ωB97M-V//ωB97X-D3(BJ) gives gaseous Hf(NMe2)(OH)2 (name: (dimethylamido)dihydroxohafnium) a Hf 6s weight in the excess-electron MO of the relaxed anion of 44 %, a Hf 5d weight in the excess-electron MO of the relaxed anion of 37 %, a H 1s weight in the excess-electron MO of the relaxed anion of 5 %, a fraction of the relaxed anion's excess-electron orbital outside the occupied free-atom shells of 11 % and an rms radius of the added electron's orbital at the anion equilibrium geometry of 2.4 Å.
ωB97M-V//ωB97X-D3(BJ) predicts that gaseous Hf(OiPr)3 (name: triisopropoxohafnium) has a Hf 6s weight in the excess-electron MO of the relaxed anion of 46 %, a Hf 5d weight in the excess-electron MO of the relaxed anion of 43 %, a fraction of the relaxed anion's excess-electron orbital outside the occupied free-atom shells of 6 % and an rms radius of the added electron's orbital at the anion equilibrium geometry of 2.4 Å.
ωB97M-V//ωB97X-D3(BJ) gives gaseous HfF2(OH)2 (name: difluorodihydroxohafnium) (remark: the ion is at best metastable) a Hf 6s weight in the excess-electron MO of the relaxed anion of 41 %, a Hf 5d weight in the excess-electron MO of the relaxed anion of 38 %, an O 2p weight in the excess-electron MO of the relaxed anion of 4 %, a fraction of the relaxed anion's excess-electron orbital outside the occupied free-atom shells of 15 % and an rms radius of the added electron's orbital at the anion equilibrium geometry of 2.0 Å.
ωB97M-V//ωB97X-D3(BJ) predicts that gaseous HfF2(NMe2) (name: (dimethylamido)difluorohafnium) has a Hf 6s weight in the excess-electron MO of the relaxed anion of 52 %, a Hf 5d weight in the excess-electron MO of the relaxed anion of 39 %, a fraction of the relaxed anion's excess-electron orbital outside the occupied free-atom shells of 6 % and an rms radius of the added electron's orbital at the anion equilibrium geometry of 2.3 Å.